Within GGA-PBEsol, a neutral Pd-on-Ag antisite (PdAg) (next to 3 Ag, 8 Au and 1 Pd) in Ag$_4$Au$_7$Pd (space group P$\bar{1}$, no. 2) (24-atom cell) is found to have an electronic density of states near the Fermi level (within about 0.4 eV) of 0.301 states/eV per atom.